Computed values

hexagonal Mo₉Se₁₁ (P6₃/m, no. 176)
functional: DFT (r2SCAN)
reflectivity at 450 nm: 38 %
reflectivity at 550 nm: 37 %
reflectivity at 633 nm: 35 %
reflectivity at 650 nm: 37 %

hexagonal HoAuSn (P6₃mc, no. 186)
functional: DFT (r2SCAN)
reflectivity at 450 nm: 56 %
reflectivity at 550 nm: 56 %
reflectivity at 633 nm: 55 %
reflectivity at 650 nm: 54 %

monoclinic Ti₆BN₃ (P2₁/m, no. 11)
functional: DFT (r2SCAN)
reflectivity at 450 nm: 48 %
reflectivity at 550 nm: 48 %
reflectivity at 633 nm: 50 %
reflectivity at 650 nm: 50 %

hexagonal Cu₆GaSn (P-6m2, no. 187)
functional: DFT (r2SCAN)
reflectivity at 450 nm: 53 %
reflectivity at 550 nm: 48 %
reflectivity at 633 nm: 49 %
reflectivity at 650 nm: 62 %

monoclinic La₄Mg₃Ni₂ (P2/m, no. 10)
functional: DFT (r2SCAN)
reflectivity at 450 nm: 52 %
reflectivity at 550 nm: 60 %
reflectivity at 633 nm: 58 %
reflectivity at 650 nm: 58 %

rhombohedral MgZr₄C₃ (R-3m, no. 166)
functional: DFT (r2SCAN)
reflectivity at 450 nm: 52 %
reflectivity at 550 nm: 50 %
reflectivity at 633 nm: 45 %
reflectivity at 650 nm: 45 %

orthorhombic ZrAuGaSn (Pmmm, no. 47)
functional: DFT (r2SCAN)
reflectivity at 450 nm: 58 %
reflectivity at 550 nm: 56 %
reflectivity at 633 nm: 52 %
reflectivity at 650 nm: 52 %

tetragonal HfMnGa₂ (P4/mmm, no. 123)
functional: DFT (r2SCAN)
reflectivity at 450 nm: 49 %
reflectivity at 550 nm: 51 %
reflectivity at 633 nm: 52 %
reflectivity at 650 nm: 52 %